Simulation summary

crystal & space group & case & method & remark & result & observed \\
\hline
Pb4Se3S & Pm-3m & - & GGA-PBE & - & atomic volume 29.7 Å^3/atom & - \\
Ge2N2O & Cmc21 & - & MACE-MPA-0+D3(BJ) (machine-learned potential) & - & formation energy -0.69 eV per atom & - \\
BPS4 & I222 & Ge_P defect, 16.7% Ge & GGA-PBE & doubtful & total magnetic moment per cell 0.408 Bohr magnetons; maximum local spin moment 0.057 Bohr magnetons & - \\
SnGe3Se3Te & Pm & neutral V_Sn defect, 32-atom cell, from the pure elements & PET-OMAD-S (machine-learned potential) & doubtful: it includes the strain energy of another functional's geometry & formation energy 1.38 eV & - \\
YLuO3 & P3m1 & - & GGA-PBE & - & a-axis length 3.617 Å; c lattice constant 5.834 Å & - \\
PbHgSe2 & R3m & - & GLLB-SC & - & computed lowest direct band-gap energy E_dir 1.164 eV & - \\
chalcopyrite CuGaSe2 & I-42d & (110) surface, 6.0 Å film & GGA-PBE & - & computed E_g 0.77 eV & bulk CuGaSe2 (I-42d): band gap 1.63 eV \\
ScB3N4 & Imm2 & Si_B defect (site 4 of 4), 8.33% Si & PBE+D3(BJ) & - & a-axis length 2.662 Å; b-axis length 25.10 Å; c lattice constant 4.426 Å; ⟨d⟩ from the doped site to its 3 NNs 1.694 Å; volumetric strain based on volume per atom -0.906 % & - \\
Mg3ZnSe3S & Amm2 & - & GGA-PBEsol & - & atomic volume 19.6 Å^3/atom & - \\
MgTe & - & (11-20) thin film, about 9 Å thick, with S for the outermost Te & GGA-PBE & - & electron affinity 3.29 eV & - \\
TiS2 & P-3m1 & sheet, 2 layers & PBE+D3(BJ) & doubtful & density of states within about 0.2 eV of the Fermi energy 0.135 states/eV per atom & - \\
B1 VC & - & N_C defect, 1 in 16 & LDA & - & substitution energy E_sub -1.87 eV & - \\
In3GaTe2Se2 & C2 & (100) surface, 12.2 Å film & HSE06 & doubtful: the cells may differ in a second way, such as a distortion that only some of them made, so their differences needn't come from the stated change & VBM depth below vacuum 5.32 eV & - \\
YAl2N3 & P21/m & (1 0 0) surface, 16.7 Å film & r²SCAN & - & VBM depth below vacuum 2.84 eV & - \\
α-CsHF2 & I4/mcm & (1 0 0) surface, 9.2 Å film & r²SCAN & doubtful: it includes the strain energy of another functional's geometry & surface energy σ 0.20 J m⁻² & - \\
Na3K2F5 & R-3m & neutral V_F defect (site 2 of 3), 30-atom cell & GGA-PBE & doubtful & total magnetic moment per cell 0.257 Bohr magnetons; maximum local spin moment 0.006 Bohr magnetons & - \\
TiWO5 & Pmn21 & (100) surface, 5.7 Å film & WC & - & VBM depth below vacuum 6.98 eV & - \\
Ge5Si & P3m1 & As_Si defect (site 2 of 2), 1 in 6 & rVV10 & doubtful & total magnetic moment per cell 0.303 Bohr magnetons; maximum local spin moment 0.022 Bohr magnetons & - \\
IrNiGeSi & Pmm2 & - & GGA-PBEsol & - & atomic volume 13.1 Å^3/atom & - \\
Ca2P & R-3m & (10-11) surface, 7.1 Å film & GGA-PBEsol & - & electron work function 2.79 eV & - \\
InAlNSb & P3m1 & (11-20) surface, 5.9 Å film & MACE-MPA-0 (machine-learned potential) & - & surface energy σ 0.37 J m⁻² & - \\
RbZnBr3 & P63/mmc & - & GGA-PBE & - & hole conductivity effective mass (directional harmonic mean) 1.164 m0 & - \\
HfGeO4 & Cmmm & (1 0 0) surface, 6.5 Å film & PBE0@PBE & - & electron affinity 5.40 eV & - \\
HfThSi2O8 & I-4m2 & (1 0 0) surface, 10.3 Å film & HSE06 & - & computed E_g 5.79 eV & - \\
Hg2STe & R3m & - & PET-MAD-S 1.6 (machine-learned potential) & - & atomic volume 30.7 Å^3/atom & - \\
ZnCoBr4 & - & sheet & MS2 & - & VBM depth below vacuum 6.64 eV & - \\
Mo2S3Se & P2/m & sheet, 1 layer & PBE+D3(BJ) & - & cleavage energy E_cl 0.53 J m⁻² & - \\
zinc blende CuI & - & (1 1 0) surface, 14.7 Å film & GGA-PBEsol & - & VBM depth below vacuum 4.67 eV & CuI (F-43m): ionisation energy 6 eV (photoemission threshold) \\
FeNiB2 & Amm2 & (010) surface, 8.7 Å film & GGA-PBE & - & net magnetic moment μ 0.34 Bohr magnetons per atom & - \\
RbGaF4 & - & (100) thin film, about 7 Å thick (on the ordered crystal's own axes), with H for the outermost F & GGA-PBE & - & computed E_g 6.04 eV & - \\
Si3CSn2 & Imm2 & (0 1 0) surface, 11.8 Å film & GGA-PBEsol & - & surface energy σ 1.11 J m⁻² & - \\
GaAlPSb & P3m1 & (11-20) surface, 6.1 Å film & GGA-PBEsol & - & surface energy σ 0.55 J m⁻² & - \\